According to RPBE//rev-vdW-DF2, the reaction HCOOH* → HCO* + OH* on Ru(0001) precovered with 1.3 (EtCp) per nm² (supercell area of 1.59 nm²) (remark: not checked against measurements; an adsorbed state may be short-lived) has a reaction energy (each species adsorbed separately) of -0.16 eV.